DFT results

According to TASK on r2SCAN geometries, 4H-SiC (P63mc) with O on 2.78% of the Si sites (1.3×10²¹ cm⁻³) (periodic array of neutral dopants, site beside 4 C (hexagonal), at the undoped r2SCAN lattice, site symmetry m, no spin-orbit coupling) (remark: not checked against measurements; another form is close in energy, and other methods may prefer it) has a shift on doping of the lowest level into which the conduction band edge splits (majority spin) of 0.118 eV, a spectral weight of the lowest level into which the conduction band edge splits (majority spin) of 72 %, a shift on doping of the second-lowest level into which the conduction band edge splits (majority spin) of 0.352 eV, a spectral weight of the second-lowest level into which the conduction band edge splits (majority spin) of 14 %, a shift on doping of the third-lowest level into which the conduction band edge splits (majority spin) of 0.648 eV and a spectral weight of the third-lowest level into which the conduction band edge splits (majority spin) of 9 %. At the r2SCAN meta-GGA level, Co incorporated on the Ti sublattice (Co_{Ti}) in rhombohedral PZT 50/50 [R3m, #160] shows a unpaired electrons (charge +4) of 3, a unpaired electrons (charge +1) of 2, a unpaired electrons (charge 0) of 1, a unpaired electrons (charge -1) of 0.0, a unpaired electrons (charge -2) of 3 and a local moment on the Co atom (charge +4, in its PAW sphere) of 1.18 μB. At the RPBE at r2SCAN's lattice level, Al on Zn's site next to Li on Zn's site in zinc-blende ZnSe [F-43m] (charge 0, Cs symmetry) shows a mean distance from Li to 4 Se neighbours (for the defect's Li, 64-site cell, one k-point) of 2.435 Å and a mean distance from Al to 4 Se neighbours (for the defect's Al, 64-site cell, one k-point) of 2.410 Å. At the HSE06 hybrid DFT level, the H-Y pair (Hᵢ–Y_{Hf}) in zircon-type hafnium silicate (charge +1, spin 1/2, about C1 symmetry, nucleus: O with 1 Si at 1.60 Å and 2 Hf at 2.12 to 2.26 Å, 2.63 Å from the atom with the most spin) shows a principal ¹⁷O hyperfine value (smallest in size) of 4.91 MHz, a principal ¹⁷O hyperfine value (middle in size) of 4.98 MHz, a principal ¹⁷O hyperfine value (largest in size) of -14.4 MHz and a core-polarization part of the isotropic ¹⁷O hyperfine coupling of 5.23 MHz. At the r2SCAN meta-GGA level, an O atom (bonded to 4 In; 3.15 Å from the defect) at interstitial H (charge -1; as H on metal; nearest metals Zn at 1.8 Å, In at 1.9 Å, Zn at 2.3 Å, Zn at 2.9 Å and In at 3.5 Å) in non-crystalline In-Zn oxide of metal composition In:Zn = 2:1 (remark: not checked against measurements; a learned potential made the glass; usually not the lowest form at this charge; without the cell's charged background, about 0.2 eV higher per unit of positive charge; with the core hole its sign may differ) shows an initial-state O 1s binding-energy shift (relative to its element's mean in the defect-free film) of 0.01 eV and an initial-state O 1s binding-energy shift (relative to the same atom without the defect) of 0.13 eV. At the PBEsol ΔSCF on HSE06 geometries level, an O atom (bonded to 1 Al at 1.79 Å, 1 Ga at 1.80 Å and 1 In at 2.23 Å; 2.4 Å from the defect's centre; 0.4 Å into the amorphous InGaZnO4 from the interface) at an O vacancy (charge +2; 0.2 Å into the amorphous InGaZnO4 from the interface) in a stack of amorphous Al2O3 on amorphous InGaZnO4 (remark: atoms' shifts narrowly missed their lab check; one small model of the interface; includes a wider rearrangement of the stack; not converged with the cell's size) shows a core-level O 1s binding-energy shift (relative to the mean line inside the amorphous InGaZnO4 without the defect) of 0.79 eV and an initial-state part of the O 1s shift (relative to the mean line inside the amorphous InGaZnO4 without the defect) of 0.11 eV. At the GGA-PBEsol level, In interface diffusion at the Ru(0001) ∥ TiN(111) CSL interface (Ti termination) (surface cell ratio 16:13, misorientation 13.9°, ε1 = 0.3% and ε2 = 0.3% in TiN) (remark: the same calculation in r2SCAN missed its lab check; an idealized interface) shows a migration barrier of the pair of substitutional In and a vacancy on Ru sites (along [2-1-10]) of 2.56 eV and a migration barrier of the pair of substitutional In and a vacancy on Ru sites (along [01-10]) of 2.56 eV. According to LAK on r2SCAN geometries, an O atom (bonded to 2 Ga and 2 Zn; 2.74 Å from the defect) at an O vacancy (charge 0; the missing O was bonded to 1 Ga and 3 Zn; nearest metals Ga at 1.4 Å, Zn at 1.6 Å, Zn at 2.2 Å, Zn at 2.3 Å and Zn at 3.2 Å) in amorphous Ga-Zn oxide (Ga:Zn = 1:2) (remark: such values missed their lab check; a learned potential made the glass) has a quadrupole coupling C_Q of ¹⁷O of -3.28 MHz. At the ωB97X-D3(BJ) level, an intermediate of the gas-phase protolysis Si(CH3)3(N(CH3)2) + HBr → SiBr(CH3)3 + HN(CH3)2 (singlet, whose only reacting bonds are the old Si-N and the new H-N) shows an entropy at 298 K and 1 bar relative to the separated reactants of -148.7 J/(mol K) and a total Hirshfeld charge on the first reactant's atoms of 0.47 e. At the LC-ωPBE-D3(BJ)/SMD//B3LYP-D4 level, aqueous Si–N hydrolysis of the SiF₃-N(SiH₃)₂ cluster model of SiN_x with water as the attacking species (associative pathway in pure water, 6 extra explicit H2O) (remark: this method missed its lab check; the change with temperature is unreliable; the vibrations don't confirm a saddle; ωB97M-V's Si-N barriers are far below those from measured etch rates) shows a log10 of the Eyring rate per bond in s⁻¹ (80 °C, in pure water) of 6.0 and a log10 of the Eyring rate per bond in s⁻¹ (160 °C, in pure water) of 5.7. According to LAK on r2SCAN geometries, a Zn atom (bonded to 4 O; 3.67 Å from the defect) at an O vacancy (charge 0; the missing O was bonded to 2 In and 2 Zn; nearest metals Zn at 1.8 Å, In at 2.2 Å, In at 2.2 Å, Zn at 2.4 Å and Zn at 3.1 Å) in non-crystalline In-Zn oxide of metal composition In:Zn = 1:3 (remark: such values missed their lab check; a learned potential made the glass; it may ionize in a larger cell) has a quadrupole coupling C_Q of ⁶⁷Zn of -19.4 MHz. According to optB88-vdW//rev-vdW-DF2, the dissociation of SiH₃N(C(CH₃)(NCH(CH₃)₂))(CH(CH₃)₂)* into iPr-amd* and SiH₃* on Ni-terminated δ-Ni₂Si(100) (b < a < c setting) (iPr-amd: N,N'-diisopropylacetamidinate) (remark: the same calculation in rev-vdW-DF2 missed its lab check; a lower, chelated state may have been missed; it probably has a faster way to split) has an activation barrier from the adsorbed reactant of 1.08 eV. At the ωB97M-V/C-PCM//B3LYP-D4 level, hydrolysis of the Si–O bond in the SiO₂ cluster model SiF₃-OSi(OH)₃ by H2O in aqueous solution (microsolvated with 1 extra H2O, in neat H2O, associative (via adduct)) (remark: this method missed its lab check; the vibrations don't confirm a saddle) shows a Gibbs energy barrier at 25 °C (largest rise from the reactants or any minimum reached first) of 58.7 kJ/mol and a log10 of the Eyring rate per bond in s⁻¹ (25 °C, in pure water) of 2.5. According to r2SCAN+rVV10, a surface N atom (bonded to 3 Ga, and to Ta of the adsorbate; 0.1 Å above the adsorbate-free surface's top heavy atom; one of 2 alike) beside intact adsorbed TaCl5 on bare GaN(10-10) (coverage 1.01 per nm²) (remark: partly dissociated, with a bond stretched by over 18%) has a shortest bond length N-Ga of 1.96 Å, a longest bond length N-Ga of 2.04 Å and a bond length N-Ta (to the adsorbate) of 2.05 Å. According to HSE06+D3(BJ)//r2SCAN+rVV10, Mg_4/H:Si(100)-(2×1), each dimer atom singly H-capped (most stable structure located, not reacted with the substrate) (remark: the same calculation in r2SCAN+rVV10 missed its lab check; rests on an intact structure that is metastable against reacting with the surface; the program warned about an electronic state) has a binding energy per atom against free atoms (positive if bound) of 0.71 eV and an energy to split into adsorbed clusters of 2 and 2 atoms of 0.50 eV. At the HSE06 on r2SCAN geometries level, an O atom (bonded to 3 In and 1 Zn; 3.34 Å from the defect) at interstitial H (charge -1; as a hydroxyl; nearest metals Zn at 2.4 Å, Zn at 2.4 Å, In at 2.6 Å, In at 2.7 Å and Zn at 2.7 Å) in non-crystalline In-Zn oxide of metal composition In:Zn = 1:2 (remark: such values missed their lab check; a learned potential made the glass; it may ionize in a larger cell; metals trap two of the electrons, and in HSE06 such forms are almost never as stable as charge +1; includes a lasting rearrangement of the glass) shows a quadrupole coupling C_Q of ¹⁷O of 2.37 MHz. According to r2SCAN meta-GGA, an O atom (bonded to 2 In and 1 Ga; 3.28 Å from the defect) at an O vacancy holding one H (charge -1; as H on metal; the missing O was bonded to 3 In and 1 Ga; nearest metals In at 1.6 Å, Ga at 1.7 Å, In at 2.4 Å, In at 2.4 Å and Ga at 3.6 Å) in amorphous In-Ga oxide (In:Ga = 1:1) (remark: not checked against measurements; a learned potential made the glass; metals trap two of the electrons, and in HSE06 such forms are almost never as stable as charge +1; without the cell's charged background, about 0.2 eV higher per unit of positive charge; with the core hole its sign may differ) has an initial-state O 1s binding-energy shift (relative to its element's mean in the defect-free film) of -0.51 eV and an initial-state O 1s binding-energy shift (relative to the same atom without the defect) of -0.27 eV. At the rev-vdW-DF2 level, adsorbed acetylacetonate on Al-terminated Ni₂Al₃(10-11) (1.93 nm² cell, acac: acetylacetonate) shows a work function (0.5 per nm²) of 3.61 eV, a mean Bader charge per adsorbate (0.5 per nm²) of -2.53 e, a work function (1.0 per nm²) of 3.38 eV, a mean Bader charge per adsorbate (1.0 per nm²) of -2.55 e, a work function (1.6 per nm²) of 3.18 eV and a mean Bader charge per adsorbate (1.6 per nm²) of -2.55 e. According to PBEsol on r2SCAN+rVV10 geometries, a substrate-free brookite-type TiO₂ film ((210) orientation, 4 cation layers) (indexed with a = 9.2 Å, b = 5.4 Å, c = 5.1 Å, coverage of 7 H₂O per 73 Å² on each surface) (remark: the same calculation in r2SCAN+rVV10 missed its lab check) has a surface energy (mean of both faces, relative to the crystal and free H2O at 0 K) of -0.68 J/m² and an energy change from the bare film (per H2O taken up, negative if favorable) of -0.957 eV. According to r2SCAN meta-GGA, the vacancy-Li pair (V_{N}–Li_{Al}) in aluminum nitride (net charge +1 e) has a Bader charge of Al (mean over 2 atoms 3.5 Å from the defect's centre) of 2.40 e, a Bader charge of Al (mean over 2 atoms 3.8 Å from the defect's centre) of 2.40 e, a Bader charge of N (one atom 4.0 Å from the defect's centre) of -2.40 e, a Bader charge of N (one atom 4.1 Å from the defect's centre) of -2.40 e and a Bader charge of N (one atom 5.3 Å from the defect's centre) of -2.43 e. At the r2SCAN meta-GGA level, cubic platinum dialuminide [Fm-3m, #225] (CaF2-type, under pure shear stress on (001) along [110]) shows a distance between the Al-Al neighbours that the load stretches most (at 0% shear strain) of 2.949 Å, a distance between the Al-Al neighbours that the load stretches most (at 1.4% shear strain) of 2.967 Å, a distance between the Al-Al neighbours that the load stretches most (at 3.5% shear strain) of 2.995 Å and a distance between the Al-Al neighbours that the load stretches most (at 7% shear strain) of 3.044 Å. According to dielectric-dependent r2SCAN hybrid on r2SCAN geometries, substitutional As on the In site at the In-core 30° Shockley partial in cubic indium phosphide [F-43m, #216] (Burgers vector 1/6⟨112⟩, line along ⟨110⟩, glide plane (111), core structure: glide set, with its core atoms paired along the line, one defect per 16.7 Å of line) (remark: the same calculation in r2SCAN missed its lab check in Si; includes the potential of a charged line, which depends on the cell) has a binding energy to the dislocation (positive if they attract, Fermi level 65% of the way up the gap, charge +2 at the core and +1 in the bulk) of 1.67 eV. According to GGA-PBEsol, the band of the umbrella of CH3 bonded to N (6 modes per cell) at the reacting site after the step O-H* + HfCp(NMe2)3 → O-Hf(NMe2)3* + CpH on Q³ α-cristobalite SiO₂(101) surface (4.9 SiOH nm⁻²) (cell area 1.6 nm²) (remark: not checked against measurements; the product may have lower forms; rough, from few k-points) has an infrared intensity (per cell, summed over both in-plane directions) of 31 km/mol. According to HSE06 on r2SCAN geometries, a Ga atom (neighbours O at 1.85, 1.92 and 1.92 Å; H at 1.53 Å; nearest metal Ga at 2.94 Å; 1.53 Å from the defect) at interstitial H (charge -1; as H on metal; nearest metals Ga at 1.5 Å, Zn at 2.3 Å, Ga at 3.1 Å, Ga at 3.2 Å and Ga at 3.2 Å) in a-InGaZnO (In:Ga:Zn = 1:2:1) (remark: such values missed their lab check; a learned potential made the glass; usually not the lowest form at this charge) has a quadrupole coupling C_Q of ⁷¹Ga of -35.0 MHz and a field-gradient asymmetry η of 0.65. At the ωB97M-V//ωB97X-D3(BJ) level, the complex of WHCl₄ with GeH₃Cl formed when WCl₅ and GeH₄ exchange ligands in the gas phase (total electron spin 1/2) (remark: not checked against measurements; strong spin-orbit coupling is left out) shows an enthalpy at 298 K relative to the separated reactants of -12.1 kJ/mol. At the HSE06 (partly with r2SCAN force constants) + T-matrix level, Nb incorporated on the Si sublattice (Nb_{Si}) in 4H-silicon carbide [P6₃mc, #186] (4H polytype, quasi-cubic Si site, q = -1, spin moment 2 μ_B) (remark: not checked against measurements; the defect's scattering is probably a little low; a charged defect's resonance can depend on the cell's size; leaves out scattering by the defect's spin or reorientation; rough, as its electronic state depends on the k-points) shows a lowest resonant phonon-scattering frequency (sharp or broad, from the scattering phase shifts) of 3.8 THz. According to rev-vdW-DF2, the reaction Ni(iPr-amd)2* + H* → Ni(iPr-amd)* + HiPr-amd* on Ni/Si-terminated NiSi(111) (HiPr-amd: N,N'-diisopropylacetamidine, iPr-amd: N,N'-diisopropylacetamidinate) (remark: the surface itself rearranges) has a Ni-N distance in the transition state (breaking bond) of 3.34 Å, a N-H distance in the transition state (forming bond) of 1.39 Å, a magnitude of the transition state's imaginary frequency (rigid slab) of 1297 cm-1, a net Bader charge on the adsorbate in the transition state of -1.33 e and a zero-point correction to the forward barrier of -0.08 eV. According to r2SCAN+rVV10//rev-vdW-DF2, SiH₃CH₃* dissociation to CH₃* + SiH₃* on Si-precovered CoSi(100) (Co/Si termination, 13.7 Si adatoms nm⁻²) (surface cell area 1.17 nm²) (remark: the same calculation in rev-vdW-DF2 missed its lab check on clean surfaces' barriers; the clean surface was searched harder than the layer; the slab's lower magnetic state isn't used; it binds differently on the clean surface; the clean surface's value is doubtful) has an energy of the transition state less that on the clean surface, both relative to the gas of 1.88 eV. At the r2SCAN+rVV10 level, the reaction Ni* + 2 F* + 2 HI(g) → Ni vacancy + NiI2(g) + 2 HF(g) at a top Ni atom (originally bonded to 5 F) on NiF₂ (110) (1.20 nm² surface cell) (remark: this method missed its lab check on which materials etch) shows an overall reaction energy per atom removed of 4.00 eV. At the r2SCAN-D4//ωB97X-D3(BJ) level, the protonolysis reaction HfCl₂I₂(g) + HI(g) → HfClI₃(g) + HCl(g) (remark: the same calculation in ωB97M-V missed its lab check on activation energies) shows an activation enthalpy at 298 K (from separated reactants, singlet path) of 25.9 kJ/mol. At the PBE0-D3(BJ)/SMD//B3LYP-D4 level, aq. H₂O₂ oxidation of SiH₂(OH)-SnH₃ (Si-Sn bond, SiGeSn cluster model) (microsolvated by 3 additional H2O, c(etchant) = 1 mol/L, oxidation in multiple steps) (remark: this method missed its lab check) shows a Gibbs energy of the first intermediate relative to the separated reactants (adduct, 25 °C) of 70.2 kJ/mol, a Gibbs energy of the second intermediate relative to the separated reactants (adduct, 25 °C) of 39.0 kJ/mol and a Gibbs energy of the third transition state relative to the separated reactants (Sn-O forms, Si-Sn breaks, O-O breaks and H transfer, 25 °C) of 62.3 kJ/mol. According to r2SCAN meta-GGA, N_O defect near the interface between amorphous Al₂O₃ and the amorphous InGa₃Zn₂O₈ beneath it (a-InGa₃Zn₂O₈ side of interface 1, d = 0.2 Å) (remark: one site in one model; the glass itself may hold the carrier; a nearby site is lower; a lower state of another sort isn't counted; includes a wider rearrangement of the stack; an unsure charge correction; the same calculation in HSE06 missed its lab check) has a transition level above valence band of amorphous InGa3Zn2O8 (+5/+4) of 0.02 eV and a transition level above valence band of amorphous InGa3Zn2O8 (+4/+3) of 0.72 eV.